| formula | space group | system | method | remark | result |
|---|---|---|---|---|---|
| bixbyite In$_{2}$O$_{3}$ | - | Mg-Ti pair (Mg$_{\mathrm{In}}$–Ti$_{\mathrm{In}}$), charge 0, on the In site with 6 O at 2.18 Å and the In site with 6 O at 2.13 to 2.23 Å, atom: Mg with 6 O at 2.10 to 2.35 Å, part of the defect | r²SCAN ΔSCF | such values missed their lab check, which had only other elements; the frozen core may make Mg's shifts 10 to 20% too large | Mg 2p core-level binding energy shift relative to substitutional Mg on the In site in charge state -1 0.51 eV; initial-state Mg 2p binding-energy shift with respect to the Mg_In defect with charge -1 0.51 eV; final-state contribution to the Mg 2p core-level shift relative to Mg on the In site in charge state -1 0.00 eV |
| rhombohedral AlLaO$_{3}$ | R$\bar{3}$c | Mg-N pair (Mg$_{\mathrm{Al}}$–N$_{\mathrm{O}}$), charge +2, atom: Mg with 5 O at 1.93 to 1.99 Å, part of the defect | PBEsol ΔSCF on r²SCAN geometries | such values missed their lab check, which had only other elements; the frozen core may make Mg's shifts 10 to 20% too large | Mg 2p core-level binding energy shift relative to substitutional Mg on the Al site in charge state -1 0.75 eV |
| B4 ZnO | - | Ag-Mg pair (Ag$_{\mathrm{Zn}}$–Mg$_{\mathrm{Zn}}$), charge -1, atom: Mg with 4 O at 1.91 to 1.96 Å, part of the defect | HSE06 ΔSCF on r²SCAN geometries | such values missed their lab check, which had only other elements; the frozen core may make Mg's shifts 10 to 20% too large | Mg 2p core-level binding energy shift relative to substitutional Mg on the Zn site in charge state 0 -0.56 eV |
| wurtzite AlN | - | Mg-Ti pair (Mg$_{\mathrm{Al}}$–Ti$_{\mathrm{Al}}$), charge 0, atom: Mg with 4 N at 2.01 to 2.07 Å, part of the defect | PBEsol ΔSCF on r²SCAN geometries | such values missed their lab check, which had only other elements; the frozen core may make Mg's shifts 10 to 20% too large | Mg 2p core-level binding energy shift relative to substitutional Mg on the Al site in charge state -1 0.63 eV |
| rock salt MgO | - | B-B pair (B$_{\mathrm{Mg}}$–B$_{\mathrm{Mg}}$), charge 0, atom: Mg with 6 O at 1.97 to 2.13 Å and 1 B at 2.48 Å, 2.5 Å from the defect | r²SCAN ΔSCF | such values missed their lab check, which had only other elements; the frozen core may make Mg's shifts 10 to 20% too large | Mg 2p binding energy shift with respect to the pristine bulk -0.22 eV; initial-state term of ΔE$_{B}$(Mg 2p) (defective minus perfect crystal) -0.18 eV; final-state contribution to the Mg 2p core-level shift relative to the perfect crystal -0.04 eV |
| zinc blende GaP | F$\bar{4}$3m | Mg-N pair (Mg$_{\mathrm{Ga}}$–N$_{\mathrm{P}}$), charge -1, atom: Mg with 1 N at 2.11 Å and 3 P at 2.52 Å, part of the defect | PBEsol ΔSCF on r²SCAN geometries | such values missed their lab check, which had only other elements; one k-point can split like atoms by about 0.3 eV; the frozen core may make Mg's shifts 10 to 20% too large | Mg 2p core-level binding energy shift relative to substitutional Mg on the Ga site in charge state -1 0.52 eV |
| m-HfO$_{2}$ | - | In-Mg pair (In$_{\mathrm{Hf}}$–Mg$_{\mathrm{Hf}}$), charge -1, atom: Mg with 7 O at 2.03 to 2.31 Å, part of the defect | HSE06 ΔSCF on r²SCAN geometries | such values missed their lab check, which had only other elements; the frozen core may make Mg's shifts 10 to 20% too large | Mg 2p core-level binding energy shift relative to substitutional Mg on the Hf site in charge state -2 0.46 eV |
| 4H-SiC | - | Mg-S pair (Mg$_{\mathrm{Si}}$–S$_{\mathrm{C}}$), 4H polytype, charge 0, on the Si site with 4 C at 1.88 to 1.89 Å and the C site with 4 Si at 1.89 Å, atom: Mg with 4 C at 2.03 to 2.60 Å and 1 S at 2.34 Å, part of the defect | PBEsol ΔSCF on r²SCAN geometries | such values missed their lab check, which had only other elements; the frozen core may make Mg's shifts 10 to 20% too large | Mg 2p core-level binding energy shift relative to substitutional Mg on the Si site in charge state -2 1.13 eV |